Calculated properties

Zr3Ni4Sb2As2 in I-42m, No. 121 by r²SCAN -> density 7.25 g/cm³, energy above competing phases 66 meV/atom, cohesive energy 4.97 eV/atom
NaSrIn8 in P4/mmm, No. 123 by r²SCAN -> density 5.91 g/cm³, energy above competing phases -2 meV/atom, cohesive energy 2.49 eV/atom, states at Fermi level 0.28 per eV per atom
Lu2(CN2)3 in R32, No. 155 by PBE -> density 4.56 g/cm³, energy above competing phases 43 meV/atom, cohesive energy 6.51 eV/atom
Mn2SiTe4 in P-4m2, No. 115 by r2SCAN+rVV10 -> density 5.20 g/cm³, energy above competing phases 74 meV/atom, cohesive energy 3.41 eV/atom
Fe8P in R-3, No. 148 by r²SCAN -> density 7.64 g/cm³, energy above competing phases 24 meV/atom, cohesive energy 4.62 eV/atom, states at Fermi level 0.57 per eV per atom
cubic Sr2Si in Fm-3m by r²SCAN -> density 3.04 g/cm³, energy above competing phases 6 meV/atom, cohesive energy 3.21 eV/atom
AcAlSi2 in P-3m1, No. 164 by r²SCAN -> density 5.53 g/cm³, energy above competing phases -4 meV/atom, cohesive energy 4.60 eV/atom, states at Fermi level 0.28 per eV per atom
TiSnF8 in P2/c, No. 13 by r2SCAN+rVV10 -> density 3.97 g/cm³, cohesive energy 4.68 eV/atom
La2Sn5 in Cmmm, No. 65 by PBE -> density 7.23 g/cm³, energy above competing phases -6 meV/atom, cohesive energy 4.10 eV/atom, states at Fermi level 0.45 per eV per atom
ScRhP in Pnma, No. 62 by PBE -> density 6.49 g/cm³, energy above competing phases -145 meV/atom, cohesive energy 5.75 eV/atom, states at Fermi level 0.70 per eV per atom
As3SeS5I in P-1, No. 2 by r2SCAN+D4 -> density 3.31 g/cm³, energy above competing phases 100 meV/atom
Rb2KMoF6 in Fm-3m by r2SCAN+U -> density 3.72 g/cm³, energy above competing phases 12 meV/atom; vs expt.: density 3.92 g/cm³ (elpasolite, powder)
Co3Ga2Sn in P-6m2, No. 187 by r²SCAN -> density 7.80 g/cm³, energy above competing phases 46 meV/atom, cohesive energy 3.93 eV/atom, states at Fermi level 0.50 per eV per atom
vacancy-ordered double perovskite K2TiCl6 in Fm-3m, No. 225 by r2SCAN+rVV10 -> density 2.49 g/cm³, energy above competing phases -80 meV/atom, cohesive energy 3.76 eV/atom; vs expt.: density 2.4 g/cm³ (298 K)
Sr2TeOF6 in Cc, No. 9 by r²SCAN -> density 4.52 g/cm³, energy above competing phases 60 meV/atom, cohesive energy 4.61 eV/atom
GeH2Br2 in C2/c, No. 15 by rev-vdW-DF2 -> density 3.15 g/cm³
YPtSn in P-6m2 by r²SCAN -> density 10.06 g/cm³, energy above competing phases 96 meV/atom, cohesive energy 5.44 eV/atom, states at Fermi level 0.43 per eV per atom
VIrGe in F-43m by r²SCAN -> density 10.76 g/cm³, energy above competing phases -110 meV/atom, cohesive energy 5.79 eV/atom
KSi2O4Cl in R-3m, No. 166 by r2SCAN+rVV10 -> density 2.02 g/cm³, energy above competing phases 74 meV/atom, cohesive energy 5.70 eV/atom
rhombohedral BiI3, without spin polarization by r2SCAN+rVV10 -> density 5.70 g/cm³, cohesive energy 2.24 eV/atom; vs expt.: BiI3 (R-3): density 5.778 g/cm³ (293 K), cohesive energy 1.62 eV per atom (heats of formation)
LaMnO3 in Imma, No. 74 by r2SCAN+U -> density 6.65 g/cm³, states at Fermi level 0.10 per eV per atom; vs expt.: LaMnO3 (Pnma): density 6.57 g/cm³
Si4C12ClF15 in P3, No. 143 by r2SCAN+rVV10 -> density 2.21 g/cm³, energy above competing phases 14 meV/atom, cohesive energy 5.99 eV/atom
BaBiF5 in C2/c by PBE -> density 6.34 g/cm³, energy above competing phases 2 meV/atom, cohesive energy 4.53 eV/atom
Sr4Fe2Ru2O11 in I4/mmm, No. 139 by r2SCAN+U -> density 5.71 g/cm³, energy above competing phases 87 meV/atom
KNi2F8 in P-1, No. 2 by r2SCAN+rVV10 -> density 3.49 g/cm³, cohesive energy 3.70 eV/atom
LiB3N6 in P31m by PBE -> density 1.55 g/cm³, energy above competing phases 191 meV/atom, cohesive energy 5.85 eV/atom
Mn3O4F in Cmcm, No. 63 by r2SCAN+U -> density 4.30 g/cm³, energy above competing phases 99 meV/atom
LuNiPb in Pnma, No. 62 by r²SCAN -> density 12.16 g/cm³, energy above competing phases 11 meV/atom, cohesive energy 4.36 eV/atom, states at Fermi level 0.41 per eV per atom
K3(BH4)H2 in P3m1, No. 156 by PBE -> density 1.30 g/cm³, energy above competing phases 23 meV/atom, cohesive energy 2.54 eV/atom
Na3LaAs2 in P-3m1 by r²SCAN -> density 4.13 g/cm³, energy above competing phases 57 meV/atom, cohesive energy 3.07 eV/atom
Co2(AsO4)F in I4_1/amd, No. 141 by r2SCAN+rVV10 -> density 4.74 g/cm³, cohesive energy 4.68 eV/atom
Ba2FeOsO6 in C2/m, No. 12 by r2SCAN+U -> density 6.91 g/cm³